Simulation summary

At the transition-state theory with Eckart tunneling on ωB97M-V//ωB97X-D3(BJ) level, the addition MoOCl₄(g) + N₂H₄(g) → Mo(NH₂NH)(OH)Cl₄(g) (remark: not checked against measurements; may be far slower at low pressure) shows a log10 k_HPL at 100 °C (k in cm³/molecule/s) of -20.9, a log10 k_HPL at 200 °C (k in cm³/molecule/s) of -19.9, a log10 k_HPL at 300 °C (k in cm³/molecule/s) of -19.1 and a log10 k_HPL at 400 °C (k in cm³/molecule/s) of -18.5.

According to HSE06, a zinc vacancy (V_{Zn}) in ZnO (energetically preferred configuration in each charge state) (remark: not checked against measurements) has a formation energy change ΔE_form of the defect in charge state 0 for a -1.5% hydrostatic change in cell volume of 54 meV, a formation energy change ΔE_form of the defect in charge state 0 for a +1.5% hydrostatic change in cell volume of -74 meV, a change in defect formation energy at -2% biaxial strain in the (001) plane for charge state 0 of 28 meV, a change in defect formation energy at +2% biaxial strain in the (001) plane for charge state 0 of -134 meV, an E_form(ε = -1%) − E_form(ε = 0), uniaxial σ ∥ [100], q = 0, lowest-energy orientation of 6 meV and an E_form(ε = +1%) − E_form(ε = 0), uniaxial σ ∥ [100], q = 0, lowest-energy orientation of -20 meV.

At the transition-state theory on RPBE//r2SCAN+rVV10 level, the etch step *ReCl2 + *Cl → ReCl3(g) (the Re is an adatom, and takes Cl from the terrace) on Re(0001) with 5.7 Cl per nm² on its terrace (1.05 nm² cell) (remark: not checked against measurements; the products lie above the transition state) shows a base-10 logarithm of the rate constant over the barrier, in s⁻¹, at 25 °C of -3.4, a base-10 logarithm of the rate constant over the barrier, in s⁻¹, at 250 °C of 3.5 and a base-10 logarithm of the rate constant over the barrier, in s⁻¹, at 600 °C of 7.1.

At the optB88-vdW//rev-vdW-DF2 level, the reaction ZrCpCl* → ZrCl* + (Cp)* on Si-terminated ZrSi2(021) (axes c < a < b) (remark: the same calculation in rev-vdW-DF2 missed its lab check; DFT didn't follow the whole path) shows an ETS − EIS, with the adsorbed reactant as initial state of 1.71 eV.